Calculated properties

compound; space group; case; method; remark; result
α-quartz SiO2(10-10) carrying 7.6 vicinal silanols per nm² of surface; -; reaction O-H* + SiH3(NiPr2) → O-SiH3* + HNiPr2 (first ligand exchange), 1.31 nm² cell; HSE06-D3(BJ)//r²SCAN+rVV10; not checked against measurements; "adsorption energy before reaction (negative if bound) -0.74 eV; reaction energy (from the separated reactants to the separated products) -0.66 eV; reaction energy (from the separated reactants to the adsorbed products, before desorption) -1.02 eV; desorption energy of the gaseous product 0.36 eV"
SiH3N(CH3)2* dissociation to SiH2N(CH3)2* and H* on CH3CH(CH3)O-precovered (4.4 nm⁻²), Si-terminated C54-TiSi2(111); -; 1.36 nm² cell; RPBE//rev-vdW-DF2; "the layer has a lower arrangement that the search missed; the surface itself rearranges; counts from the reactant's rearranged layer; the top may be too high, as its layer is in a higher form than the reactant's; the search may have missed a lower arrangement of the layer; it binds differently on the clean surface"; energy of the transition state less that on the clean surface, both relative to the gas 3.14 eV
magnesium oxide; Fm-3m; Pb substitutional on Mg, net spin 0 μB at charge +2 and 1 μB at charge +1; HSE06 + one-dimensional multiphonon theory; "other routes probably dominate; such values missed their lab check badly, and real capture can be far faster"; "direct multiphonon capture cross-section at 300 K (electron capture at charge +2) 1.3e-17 cm²; direct multiphonon capture cross-section at 150 K (electron capture at charge +2) 1.6e-17 cm²; direct multiphonon capture cross-section at 450 K (electron capture at charge +2) 2.5e-17 cm²; direct multiphonon capture coefficient at 300 K (electron capture at charge +2) 2.6e-10 cm³/s; activation energy of the capture cross-section near 300 K (electron capture at charge +2) 0.02 eV"
added lanthanum atom in amorphous SiO2 of normal density made by bond switching; -; charge 0, mean over cells' lowest sites; r²SCAN+rVV10 on r²SCAN geometries; "not checked against measurements; the glass is a bond-switching model"; "solution energy (against bulk La) 0.17 eV; solution energy (against a free La atom) -4.05 eV"
MoC; P-6m2; Cd migration by the interstitial mechanism; PBEsol on r²SCAN geometries; not checked against measurements; "migration barrier (within the (001) plane) 1.87 eV; upper bound on the migration barrier (in all three dimensions) 3.91 eV; solution energy at the highest saddle (against bulk Cd) 13.76 eV; energy of the true interstitial above the lowest form, where it takes a host atom's site 1.76 eV; migration barrier as a true interstitial, never resting on a host atom's site 3.41 eV"
glassy Ga2O3; -; "Ga atom (bonded to 4 O; to 5 O without the defect; 2.74 Å from the defect) at interstitial H (charge -1; as H on metal; nearest metals Ga at 1.5 Å, Ga at 2.2 Å, Ga at 2.7 Å, Ga at 2.8 Å and Ga at 2.9 Å)"; HSE06 on r²SCAN geometries; "such values missed their lab check; a learned potential made the glass; usually not the lowest form at this charge"; quadrupole coupling C_Q of ⁷¹Ga -19.1 MHz
gaseous MnBr(CO)2; -; name: bromodicarbonylmanganese; G0W0@ωB97X-D3(BJ)//ωB97X-D3(BJ); not checked against measurements; "binding energy of occupied level 1 (counted from the highest, with levels of like energy grouped) 7.1 eV; binding energy of occupied level 2 (counted from the highest, with levels of like energy grouped) 8.8 eV; binding energy of occupied level 3 (counted from the highest, with levels of like energy grouped) 9.6 eV; binding energy of occupied level 4 (counted from the highest, with levels of like energy grouped) 9.6 eV; binding energy of occupied level 5 (counted from the highest, with levels of like energy grouped) 9.9 eV; binding energy of occupied level 6 (counted from the highest, with levels of like energy grouped) 10.7 eV"
bare monoclinic HfO2(-111); -; "surface Hf atom (bonded to 6 O, and to S of the adsorbate; 1.1 Å below the adsorbate-free surface's top heavy atom) beside intact adsorbed BuSH, coverage 0.76 per nm²"; r²SCAN on r²SCAN+rVV10 geometries; -; "Bader charge of Hf (ground state) 2.62 e; Bader charge of Hf (with the core hole, counting its charge) 2.71 e"
reaction Rh(Cp)* → Rh(cyclo[CCHCHCHCH])* + H* on Al/Rh-terminated RhAl(110) precovered with 3.0 Cl per nm²; -; 1.01 nm² cell; r²SCAN+rVV10//rev-vdW-DF2; the same calculation in rev-vdW-DF2 missed its lab check on clean surfaces' barriers; "activation barrier from the adsorbed reactant 1.33 eV; reverse activation barrier from the separately adsorbed products 1.12 eV"
gaseous MoEtCl4; -; name: tetrachloro(ethyl)molybdenum; G0W0@ωB97X-D3(BJ)//ωB97X-D3(BJ); not checked against measurements; "binding energy of occupied level 1 (counted from the highest, with levels of like energy grouped) 9.0 eV; binding energy of occupied level 2 (counted from the highest, with levels of like energy grouped) 10.4 eV; binding energy of occupied level 3 (counted from the highest, with levels of like energy grouped) 10.8 eV; binding energy of occupied level 4 (counted from the highest, with levels of like energy grouped) 11.1 eV; binding energy of occupied level 5 (counted from the highest, with levels of like energy grouped) 11.4 eV; binding energy of occupied level 6 (counted from the highest, with levels of like energy grouped) 11.7 eV"
a single Cl adatom on bare RuAl(110); -; -; transition-state theory on rev-vdW-DF2; the same calculation in r2SCAN+rVV10 missed its lab check on barriers; "rate per path of hopping in the easiest direction (25 °C) 6.3e+08 s⁻¹; rate per path of hopping in the easiest direction (100 °C) 3.4e+09 s⁻¹; rate per path of hopping in the easiest direction (250 °C) 2.3e+10 s⁻¹; rate per path of hopping in the easiest direction (400 °C) 6.8e+10 s⁻¹"
monoclinic zirconia; -; interstitial S, in the lowest form on its migration path; PBEsol; "a rival form or path lies close; not checked against measurements"; "relaxation volume (charge +2, Fermi level at the valence band top) 8.5 Å³; relaxation volume (charge +2, Fermi level at the conduction band bottom) 10.4 Å³"
cuprite (cuprous oxide); -; complex of a Zn substitutional on Cu and interstitial H, in its lowest form at each charge; r2SCAN; not checked against measurements; "relaxation volume (charge -1, Fermi level at the valence band top) -7.3 Å³; relaxation volume (charge -1, Fermi level at the conduction band bottom) -10.2 Å³"
a-InGaZnO (In:Ga:Zn = 4:1:1); -; "O atom (bonded to 2 In and 2 Zn; 3.68 Å from the defect) at an O vacancy with one H 3.6 Å away (charge -1; as H on metal; the missing O was bonded to 2 In, 1 Ga and 1 Zn; the metals nearest to the vacant site are Zn at 1.8 Å, In at 1.8 Å, Zn at 2.5 Å, In at 2.7 Å and In at 3.5 Å)"; r2SCAN; "such values missed their lab check; a learned potential made the glass; it may ionize in a larger cell; metals trap two of the electrons, and in HSE06 such forms are almost never as stable as charge +1"; "quadrupole coupling C_Q of ¹⁷O 1.92 MHz; field-gradient asymmetry η 0.40"
single Rh adatom at a square-microfacet (A-type) step on the Ag(111) surface; -; -; transition-state theory on r²SCAN+rVV10; "this method missed its lab check on barriers; the adatom is metastable, as it's lower once it enters or rearranges the surface"; "rate per path of descending the step by a hop (25 °C) 1.2 s⁻¹; rate per path of descending the step by a hop (100 °C) 340 s⁻¹; rate per path of descending the step by a hop (250 °C) 210000 s⁻¹; rate per path of descending the step by a hop (400 °C) 7.6e+06 s⁻¹"
gaseous BHMeCl; -; name: chloro(methyl)borane; binary-encounter-Bethe (BEB) theory on G0W0 levels//ωB97X-D3(BJ); not checked against measurements; electron energy at the peak of the ionization cross section 70 eV